Simulation summary

According to Boltzmann equation in r2SCAN+rVV10, MgGaAlSe4 (space group I-4) has a wave-like tunneling fraction of the lattice thermal conductivity at room temperature from the Boltzmann transport equation with r2SCAN of 1.00 %, a lattice thermal conductivity anisotropy ratio κ<sub>max</sub>/κ<sub>min</sub> at room temperature (BTE, r2SCAN) of 1.39, a smallest eigenvalue of the κ<sub>L</sub> tensor at room temperature (r2SCAN-BTE) of 6.75 W/(m K), a mean phonon Γ/ω at room temperature (r2SCAN BTE) of 0.80 % and an isotropically averaged lattice contribution to the thermal conductivity at room temperature (vdW-corrected r2SCAN) of 7.62 W/(m K).
According to r2SCAN+U, monoclinic MnNiY<sub>2</sub>O<sub>6</sub> (space group P2<sub>1</sub>/c) has a mean atomic volume of 10.8 Å³/atom.
At the r2SCAN level, hexagonal PdTi<sub>2</sub>C (space group P6<sub>3</sub>/mmc) shows a ΔE<sub>f</sub> of -0.76 eV/atom.
According to perturbation theory (r2SCAN), CdI2-type MgBr<sub>2</sub> has an electronic relative permittivity ε<sub>el</sub> provided to AMSET of 3.2.